Within AM05, the Mo-Ni-Cu compound MoNi$_3$Cu$_4$ (P$\bar{4}$m2) is found to have a magnetic moment per atom of 0.08 μ_B/atom.
the Au-Al-Sn compound AuAlSn (P4$_2$/mmc) ((1,1) superlattice) was studied in WC, where its formation energy equals -0.16 eV atom⁻¹.
lanthanum americium iodide (LaAmI$_6$) (P$\bar{6}$) ((1,1) superlattice) was studied in v2-sregTM, where its magnetic moment per atom equals 0.75 μ_B/atom.
SiGe (P2$_1$) ((2,2) superlattice) was studied in HSEsol, where its calculated VBM–CBM gap equals 1.11 eV. Measurements on Si0.5Ge0.5 (alloy, amorphous) find an optical gap of 1.43 eV (film, hydrogenated a-Si,Ge:H, about 50 at.% Ge, magnetron sputtered, Tauc plot).
the Ti-Nb-Fe-Pt compound TiNbFe$_3$Pt$_3$ (Pmm2) ((1,1) superlattice) was studied in v2-sregTM (remark: doubtful), where its magnetic moment per atom equals 0.58 μ_B/atom.
the Hf-Ni-Cu-Al compound HfNiCuAl (P$\bar{3}$m1) was studied in r2SCAN+rVV10, where its formation energy equals -0.51 eV atom⁻¹.
Within MS1, Al$_2$Ga$_2$N$_2$PAs (Cm) ((2,2) superlattice) is found to have a reflectance at 589 nm of 23.60 %, a refractive index n (λ = 589 nm) of 2.865, a 589 nm extinction coefficient of 0.247, a refractive index n (λ = 193 nm) of 2.383 and a 193 nm extinction coefficient of 2.329.
Ag$_2$Au$_2$SnGeO$_4$ (P$\bar{1}$) ((2,2) superlattice) was studied in r2SCAN, where its average electron effective mass equals 0.59 m_0.